Formula  Functional  Shortest bond from adsorbate Sc to surface Al [Å]  Shortest bond from adsorbate Sc to surface Sc [Å]  Shortest bond from adsorbate N to surface Sc [Å]  Sc-N bond length within the adsorbate [Å]  C-N bond length within the adsorbate [Å]
Sc(N(CH3)2)3 adsorbed on Al/Sc-terminated Al3Sc(111)  rev-vdW-DF2  2.89  3.56  2.29  2.28  1.48